First-principles data

Within vdW-DF3-opt2, a Si-for-C substitution (Si_C) (next to 6 Ti) in Ti3TaGa2C2 (space group P3m1) (sublattice concentration 1/8) (remark: doubtful: it includes the strain energy of another functional's geometry) is found to have a substitution energy of 3.55 eV.

An Ag-for-Ta substitution (Ag_Ta) (site 1 of 2) in 4Hc-tantalum diselenide (sublattice concentration 1/12) was studied in HSE06+D3(BJ), where its substitution energy equals 4.17 eV.

A Sb-for-Cu substitution (Sb_Cu) in copper molybdate-III (space group P-1) (sublattice concentration 1/4) was studied in r2SCAN+D3(BJ)-ATM (remark: not the ground state; doubtful: it includes the strain energy of another functional's geometry), where its substitution energy equals -1.10 eV.

Within HSE, a Sb-for-Pd substitution (Sb_Pd) (site 2 of 2) in D024 TiPd3 (sublattice concentration 1/36) is found to have a substitution energy of 1.34 eV.

A vanadium-for-Al substitution in zinc-blende aluminum phosphide (sublattice concentration 1/27) was studied in GGA-PBEsol, where its substitution energy equals 1.71 eV.

A Te-for-Se substitution (Te_Se) (site 2 of 3) in hafnium triselenide (space group P21/m) (sublattice concentration 1/24) was studied in r2SCAN+D3(BJ), where its substitution energy equals 0.53 eV.

Within rVV10, a Mo-for-P substitution (Mo_P) in PH4I (space group P4/nmm) (sublattice concentration 1/8) is found to have a substitution energy of 3.97 eV.

Within SCAN, a W-for-Pt substitution (W_Pt) in CaF2-type platinum dialuminide (sublattice concentration 1/8) (remark: doubtful: it includes the strain energy of another functional's geometry) is found to have a substitution energy of 6.03 eV.

Bi substituting for Sn in MgCu2SnTe4 (space group I-42m) (1 in 4) was studied in r2SCAN+SOC, where its substitution energy equals 0.88 eV.

A substitutional Mn dopant (Mn_Ru) in ruthenium (sublattice concentration 1/36) was studied in GGA-PBEsol, where its substitution energy equals -0.01 eV.

An Y-for-Sn substitution (Y_Sn) in stannite-type CZTSe (sublattice concentration 1/4) was studied in MACE-MPA-0 (machine-learned potential), where its substitution energy equals -2.58 eV.

Within GGA-PBEsol, Ca substituting for Nb in A15 Nb3Pt (space group Pm-3n) (1 in 24) is found to have a substitution energy of 1.70 eV.

A Ge-for-Sb substitution (Ge_Sb) in AuSnSb (space group F-43m) (sublattice concentration 1/8) was studied in HSE (remark: doubtful: it includes the strain energy of another functional's geometry), where its substitution energy equals 0.40 eV.

Within vdW-DF2, a Cd-for-Cu substitution (Cd_Cu) in LaYAgCu (space group P4mm) (sublattice concentration 1/8) (remark: doubtful: it includes the strain energy of another functional's geometry) is found to have a substitution energy of 0.16 eV.

W substituting for Ga in beta-GaSe (space group P63/mmc) (1 in 16) was studied in r2SCAN+D3(BJ)-ATM (remark: doubtful: it includes the strain energy of another functional's geometry), where its substitution energy equals 4.04 eV.

Within MACE-MPA-0 (machine-learned potential), Ca substituting for Sc in Sc2C (space group P-3m1) (1 in 18) is found to have a substitution energy of 1.18 eV.

A Pb-for-Ag substitution (Pb_Ag) in RhAgF6 (space group R-3) (sublattice concentration 1/4) was studied in PET-OMat-S (machine-learned potential), where its substitution energy equals -3.63 eV.

A Hg-for-Al substitution (Hg_Al) in BiAlO3 (space group P4mm) (sublattice concentration 1/8) was studied in r²SCAN (remark: doubtful), where its substitution energy equals 9.18 eV.

Within r²SCAN, a Pt-for-Ag substitution (Pt_Ag) in IrAg2Zn8 (space group Immm) (sublattice concentration 1/8) is found to have a substitution energy of -1.68 eV.

Within HSE, a Lu-for-Y substitution (Lu_Y) in YRhAu2 (space group P4/mmm) (sublattice concentration 1/8) is found to have a substitution energy of -0.09 eV.

Ge substituting for Bi (next to 8 Bi and 4 Sr) in SrCaBi6 (space group P4/mmm) (1 in 24) was studied in AM05 (remark: doubtful: it includes the strain energy of another functional's geometry), where its substitution energy equals 0.54 eV.

Within HSE, a Mg-for-Sn substitution (Mg_Sn) in chalcopyrite cadmium tin phosphide (sublattice concentration 1/8) (remark: doubtful: it includes the strain energy of another functional's geometry) is found to have a substitution energy of 1.32 eV.

Within rVV10, Cd substituting for In in InGa5S6 (space group P3m1) (1 in 4) (remark: doubtful) is found to have a substitution energy of 1.07 eV.

Within MS-B86bl, a Ta-for-Cr substitution (Ta_Cr) in Cr3Ir (space group Pm-3n) (sublattice concentration 1/24) (remark: doubtful: it includes the strain energy of another functional's geometry) is found to have a substitution energy of -0.33 eV.